First-principles data

Task: estimate the HSE06 hybrid DFT result for Zn₄AgLi₃Pd₄Ba₄ (#160).
Answer: volume 25.2 Å³ per atom

Q: What does r2SCAN meta-GGA give for Pd on the Pt site (Pd_{Pt}) in ZnPt₂RhO₆ (#65) (site fraction 1/6)?
A: The density of states within about 0.4 eV of the Fermi level is 0.190 states/eV per atom and the spin polarisation near the Fermi level is -44.60 %.

Q: What does HSE06 hybrid DFT give for the (11-20) surface of Ca2BiSb (R3m) (4.9 Å film)?
A: The ionization potential is 4.16 eV.

Task: estimate the r²SCAN+D3(BJ) result for neutral vanadium on the Ir site in IrV₃Zr₂ (#194) (supercell size: 36 atoms, reference: pure elements).
Answer: defect formation energy 2.78 eV

Q: What does optB88-vdW give for the (110) Rh₅Ti₄Mg surface (#123) (film thickness 4.4 Å) (remark: doubtful: it includes the strain energy of another functional's geometry)?
A: The surface energy is 1.86 J/m².

Q: What does rVV10 give for an isolated sheet of GeAsSe (#12) (2-layer-thick film)?
A: The electron affinity is 4.61 eV.

Q: What does DFT-LDA give for Zn on the Mo site (Zn_{Mo}) in Al₅Mo (#167) (25% Zn substitution)?
A: The density of states within about 0.4 eV of the Fermi level is 0.370 states/eV per atom.

Task: estimate the rigid-ion Morse (force field) result for the (001) Ti₂GeO₆ surface (#136) (film thickness 8.8 Å).
Answer: surface energy 2.30 J/m²

Task: estimate the r²SCAN+rVV10 result for the (010) CoLaC₂ surface (#9) (film thickness 13.5 Å).
Answer: electron affinity 2.88 eV

Task: estimate the DFT (PBEsol) result for InAuCu₇ (#44).
Answer: volume 13.1 Å³ per atom

Q: What does r2SCAN meta-GGA give for Ru₄Si₃Ge₃ (#21)?
A: The energy of formation is -0.44 eV per atom.

Task: estimate the r²SCAN+D3(BJ)-ATM+SOC result for Li on the Cu site (Li_{Cu}) in SnCuHf (#157) (site fraction 1/9).
Answer: density of states within about 0.4 eV of the Fermi level 0.413 states/eV per atom